Computed values

1. PdIr5Ta2 (113) surface (space group P4/mmm, tetragonal): r2SCAN surface energy 3.0 J/m²
2. RuHf16Zn15O48 (001) surface (space group P1, triclinic): r2SCAN (remark: may be polar) surface energy 1.6 J/m²
3. CdZnPBr (space group Pna21), (100) surface: r2SCAN+rVV10 surface energy 0.5 J/m²
4. ordered In0.5Al0.5As (210) surface (space group Pna21, orthorhombic): r2SCAN+rVV10 surface energy 0.8 J/m²